First-principles data

1. ZrV3 (space group Fm-3m): WC (remark: doubtful: it includes the strain energy of another functional's geometry) mixing enthalpy (reference states: V and Zr, both in space group Im-3m) 168.7 meV atom⁻¹